Simulation summary

transition-state theory on rev-vdW-DF2 on r²SCAN+rVV10 geometries gives one Ar atom on free-standing graphene with a trivacancy (remark: not checked against measurements; assumes that the spin changes freely; rough, by a factor of ten or more; no tunnelling) a log10 of the crossing frequency in s⁻¹ through a single pore from the gas at 1 bar, 25 °C of -73.0 and a log10 of the crossing frequency in s⁻¹ through a single pore from the gas at 1 bar, 400 °C of -29.2. transition-state theory on HSE06-D3(BJ) on r²SCAN+rVV10 geometries gives one B atom on free-standing monolayer 1H-WS2 with two S vacancies, one in each face and as close as they can be (remark: not checked against measurements; bonds of the sheet break open; only between two bound sites, not for getting free; leaving the opening costs more; rough, by a factor of ten or more; no tunnelling) a log10 of the rate constant in s⁻¹ for crossing the barrier through the sheet from the landing site at 25 °C of -0.2 and a log10 of the rate constant in s⁻¹ for crossing the barrier through the sheet from the landing site at 400 °C of 7.2.